First-principles data

| Crystal | Symmetry | System | Functional | Result |
|---|---|---|---|---|
| SiMoTa2O8 | P-4m2 | - | PBEsol | maximum spin magnetic moment on a single atom 1.472 μ_B |
| PtSiCSn | P3m1 | - | vdW-DF2 | average DOS within approximately ±0.2 eV of the Fermi level 0.477 states/eV per atom |
| Ru2Co2PtAl5 | P4mm | - | PBE | volume per atom 13 A^3/atom |
| delafossite CuAlO2 | R-3m | - | HSE03+SOC | computed band gap 3.3 eV |
| Si2N2O | Cmc21 | +1% biaxial strain in the (001) plane | GW (G0W0 from PBE) | computed band gap 6.8 eV |
| Mg2Zn3O5 | Cm | +2.4% biaxial strain in the (001) plane | PBEsol | volume per atom 12 A^3/atom |
| CoPt7Ni6 | C2/m | uniaxial [001] strain of +1.5% | LDA | volume per atom 13 A^3/atom |
| Ti2N2ClBr | Pmm2 | under biaxial strain of +0.75% in the (001) plane | HSE06 | computed band gap 1.5 eV |